{"compound": "Ge5Si", "space_group": "P-3m1", "system": "-1% biaxial strain in the (0001) plane", "method": "DFT (PBEsol)", "energy relative to the unstrained cell [meV/atom]": 2.659, "mean in-plane stress, positive in tension [GPa]": -1.859}
{"compound": "Hf4CN3", "space_group": "R-3m", "method": "DFT (PBE)", "remark": "doubtful: it includes the strain energy of another functional's geometry", "energy relative to the C2/m (form 1) structure [meV/atom]": 12.89}
{"compound": "Ni (nickel)", "method": "DFT (PBEsol)", "density of states within about 0.2 eV of the Fermi level [states/eV per atom]": 1.634, "mean Fermi velocity [10⁵ m/s]": 2.912, "spin polarisation near the Fermi level [%]": -79.17, "shear modulus (Hill average) [GPa]": 110.4, "Young's modulus (Hill average) [GPa]": 285.7, "elastic constant C11 [GPa]": 322.6, "measured": "shear modulus = 76 GPa (typical value), Young's modulus = 200 GPa (annealed), C11 = 245 GPa (single crystal, 300 K)"}
{"compound": "PdAu", "space_group": "R-3m", "system": "+2.25% biaxial strain in the (0001) plane", "method": "BLYP", "density of states within about 0.2 eV of the Fermi level [states/eV per atom]": 0.681, "mean Fermi velocity [10⁵ m/s]": 4.602, "energy relative to the unstrained cell [meV/atom]": 7.477, "mean in-plane stress, positive in tension [GPa]": 2.750}